hydroxylated monoclinic HfO2 (-111) facet with 2.3 terminal OH and 2.3 μ-OH groups per nm², surface O atom (bonded to 2 Hf, and to Hf of the adsorbate; 0.7 Å below the adsorbate-free surface's top heavy atom) beside the adsorbed product of the step O-H* + O-Hf(OtBu)3* → (O)2Hf(OtBu)2* + tBuOH (earlier: Hf(OtBu)4 binds at O-H and loses OtBu as tBuOH), at a coverage of 0.76/nm² by r2SCAN+rVV10 (remark: the product may have lower forms) => smallest bonded O–Hf distance 2.12 Å, O-Hf bond length (max) 2.14 Å, interatomic distance of the O-Hf bond (substrate to adsorbate) 2.03 Å